Simulation summary

* In₃AuMg₁₂ (space group No. 123), neutral point defect Arᵢ, 32-atom host supercell, chemical potentials taken from the elemental phases: GGA-PBEsol defect formation energy 4.66 eV
* AgAuCa₄N₂ (space group No. 6), neutral point defect Va_Ag, 32-atom host supercell, chemical potentials taken from the elemental phases: AM05 (remark: doubtful: it includes the strain energy of another functional's geometry) defect formation energy 0.25 eV
* InHf₅ (space group No. 123), neutral point defect Va_In, supercell of 24 atoms, under indium-rich conditions: PET-OMat-S (machine-learned potential) defect formation energy 1.84 eV
* PdNb₃ (space group No. 223), neutral point defect Va_Nb, supercell of 32 atoms, under niobium-rich conditions: r²SCAN defect formation energy 2.45 eV
* MoNbTa₂B₄ (space group No. 38), neutral point defect Hᵢ, 24-atom host supercell, chemical potentials taken from the elemental phases: HSE (remark: doubtful: it includes the strain energy of another functional's geometry) defect formation energy 0.89 eV
* Al₃N₂P (space group No. 8), neutral point defect Va_P (site 1 of 2), 36-atom host supercell, chemical potentials taken from the elemental phases: r²SCAN defect formation energy 2.00 eV
* Pt₆ScMg₈ (space group No. 148), neutral point defect Va_Mg (11-fold site), 30-atom host supercell, chemical potentials taken from the elemental phases: r²SCAN defect formation energy 2.16 eV
* Cu₄Sc₃Y (space group No. 123), neutral point defect Va_Sc (site 3 of 3), 32-atom host supercell, chemical potentials taken from the elemental phases: r²SCAN defect formation energy 2.79 eV
* Ga₇Ag (space group No. 225), neutral point defect Hᵢ, supercell of 32 atoms, under silver-rich conditions: PET-OMat-S (machine-learned potential) defect formation energy 0.69 eV
* Zn₄Pt₄Sr₃ (space group No. 71), neutral point defect Va_Zn (3-fold site), 33-atom host supercell, chemical potentials taken from the elemental phases: GAM (remark: doubtful: it includes the strain energy of another functional's geometry) defect formation energy 0.70 eV
* ordered MoS₀.₇₅Se₀.₇₅Te₀.₅ (space group No. 8), neutral point defect Va_S (site 3 of 3), 24-atom host supercell, chemical potentials taken from the elemental phases: LDA (remark: doubtful: it includes the strain energy of another functional's geometry) defect formation energy 4.14 eV
* Ca2Cu3ZnGe4 (space group P-4m2), neutral Cu vacancy (5-fold site), 30-atom cell, from the pure elements: GGA-PBEsol defect formation energy 0.76 eV
* La2RuPd (space group Fm-3m), neutral Ru vacancy, 32-atom cell, from the pure elements: r²SCAN+SOC defect formation energy -0.10 eV
* Pb₇S₂Se₂Te₃ (space group No. 2), neutral point defect Va_Pb (next to 2 Se and 4 Te), 28-atom host supercell, chemical potentials taken from the elemental phases: GGA-PBEsol defect formation energy 2.02 eV
* ordered Ta₀.₇₅Nb₀.₂₅P (space group No. 25), neutral point defect Va_P (site 3 of 4), 32-atom host supercell, chemical potentials taken from the elemental phases: GAM (remark: doubtful: it includes the strain energy of another functional's geometry) defect formation energy 4.28 eV
* ordered GaAs₀.₆₂₅Sb₀.₃₇₅ (space group No. 81), neutral point defect Ga_Sb (site 1 of 2), 32-atom host supercell, chemical potentials taken from the elemental phases: r²SCAN (remark: doubtful) defect formation energy 1.49 eV
* ZnPtCoMn (space group No. 216), neutral point defect Va_Co, 32-atom host supercell, chemical potentials taken from the elemental phases: GGA-PBEsol defect formation energy 0.82 eV
* MgCu5Ga2 (space group P4/mmm), neutral Cu-on-Ga antisite (8-fold site), 32-atom cell, from the pure elements: MACE-MPA-0 (machine-learned potential) defect formation energy 0.37 eV
* Pd₂Zr (space group No. 139), neutral point defect Va_Pd, supercell of 27 atoms, under palladium-rich conditions: MS0 (remark: doubtful: it includes the strain energy of another functional's geometry) defect formation energy 1.90 eV
* ordered In₀.₂₅Ga₀.₇₅Se₀.₈₇₅S₀.₁₂₅ (space group No. 156), neutral point defect Ga_In (site 1 of 2), 48-atom host supercell, chemical potentials taken from the elemental phases: HSE06+D3(BJ) (remark: doubtful: it includes the strain energy of another functional's geometry) defect formation energy -0.27 eV
* CrInScF₆ (space group No. 5), neutral point defect Fᵢ, 27-atom host supercell, chemical potentials taken from the elemental phases: r²SCAN+rVV10 (remark: doubtful: it includes the strain energy of another functional's geometry) defect formation energy -4.26 eV
* AlTi₃N₂ MAX phase, neutral point defect Va_Al, 48-atom host supercell, chemical potentials taken from the elemental phases: HSE (remark: doubtful: it includes the strain energy of another functional's geometry) defect formation energy 3.55 eV
* ordered Mg₀.₅Zn₀.₅Co₂S₄ (space group No. 216), neutral point defect Cuᵢ, 28-atom host supercell, chemical potentials taken from the elemental phases: mBEEF (remark: doubtful: it includes the strain energy of another functional's geometry) defect formation energy 1.98 eV
* Pt₉ZrMg₂ (space group No. 123), neutral point defect Va_Mg, 24-atom host supercell, chemical potentials taken from the elemental phases: MACE-MPA-0 (machine-learned potential) defect formation energy 3.17 eV